Computed values

When a free-standing HfO2 slab (parent phase: polar orthorhombic Pca21, orientation: (111), cation layers: 3) (polar axis c, in-plane lattice relaxed, with areas as cut, bare) is calculated with LDA on r2SCAN+rVV10 geometries (remark: not checked against measurements), the energy of the parent bulk crystal relative to the bulk monoclinic (P21/c) phase is 48.6 meV per cation and the vacuum level (VL) offset of the +P face with respect to the −P face is -1.27 eV.